With r2SCAN, we obtain for Sc4As3Se in Cmmm a shear modulus of 63.0 GPa, a Young's modulus of 154 GPa, a Poisson ratio of 0.22, a density of 4.91 g/cm³, a hydrostatic bulk modulus of 91.5 GPa and a universal anisotropy index of 0.35. Calculations on beta-RbMnCl₃·2H₂O with r2SCAN+U shifted to the HSE06 gap yield an onset of direct absorption at 1 per μm of 5.82 eV, a computed onset above band gap of 0.51 eV, an onset of direct absorption at 10 per μm of 6.70 eV, a direct absorption at 589 nm of 0.00 per μm and an efficiency of an ideal solar cell 0.5 μm thick by direct absorption of 0.0 %. With r2SCAN, we obtain for Y2NiZn7 in P-4m2 a resistivity times mean free path along worst axis of 16.6 ×10⁻¹⁶ Ω m². Calculations on AlFe₂Ge in Fm3̄m with r2SCAN yield a colour CIELAB (L*) of 76, a colour CIELAB (a*) of -1, a colour CIELAB (b*) of 5 and a colour CIELAB (C*) of 5. Calculations on Zn₄Au₄Ag₅ in I4/m with r2SCAN yield an electrons per atom (filled shells, Ag 4d) of 9.9, a band centre from the Fermi level (filled shells, Ag 4d) of -5.16 eV, an electrons per atom (filled shells, Au 5d) of 9.8, a band centre from the Fermi level (filled shells, Au 5d) of -4.73 eV, an electrons per atom (filled shells, Zn 3d) of 10 and a band centre from the Fermi level (filled shells, Zn 3d) of -7.80 eV. With r2SCAN+rVV10, we obtain for BiAg₂Sr₂P in P3m1 a volume of 26.4 Å³/atom. Calculations on CaSrGe in P6̄2m with r2SCAN yield a nearest neighbours (Ca–Ge) of 3.05 Å and a nearest neighbours (Sr–Ge) of 3.39 Å. With r2SCAN, we obtain for Y5Au4Zn in P4/mmm a plasma frequency of 4.52 eV, a rms Fermi velocity of 5.75 ×10⁵ m/s, a resistivity times mean free path of 14.5 ×10⁻¹⁶ Ω m², a lowest plasma frequency of 3.84 eV, a highest plasma frequency of 4.83 eV and a resistivity times mean free path along best axis of 12.5 ×10⁻¹⁶ Ω m².